DFT results

Co2NiAl5 (I4mm), ε = +2.4% along [100], all other strain components zero by DFT (r2SCAN) => D(E) averaged from about 0.2 eV below to about 0.2 eV above E_F 0.507 states/eV per atom, strain energy 5.953 meV per atom, longitudinal stress in uniaxial tension (+) or compression (−) 6.498 GPa
Pt5Se6Te4 (P-3m1) by SOGGA => D(E) averaged from about 0.4 eV below to about 0.4 eV above E_F 0.377 states/eV per atom